Simulation summary

At the HSE12 level, Ta$_4$RhAu$_3$ in I4/mmm, #139 shows a mean density of states in a window of roughly ±0.2 eV centred on E$_F$ of 0.337 states/eV per atom.